Calculated properties

[r²SCAN] monoclinic Ta₅NbC₆ (C2/m, No. 12), (131) surface: workfunction = 3.57 eV